DFT results

DFT (r2SCAN) gives Hf3V on amorphous HfSiO4 (remark: a learned potential made the glass) a metal work function after separation from the dielectric of 3.483 eV and an unrelaxed work of separation of 3.292 J m-2. r2SCAN+rVV10 predicts that YSi(001) (Cmcm) deposited on Ag2BaGeS4(100) (I-42m) (remark: this method failed a lab check: work of separation) has a work of separation W_sep of 1.12 J m-2. a dielectric-dependent hybrid + SOC gives CaSnO3/PbHfO3 on NdScO3(001) a valence band offset of CaSnO3 with respect to PbHfO3 of -1.472 eV, a computed energy gap of CaSnO3 of 4.693 eV and a computed energy gap of PbHfO3 of 3.099 eV. DFT (r2SCAN) predicts that the Ag3Sn–ZnO(000-1) interface has a specific interfacial energy of 0.92 J m-2.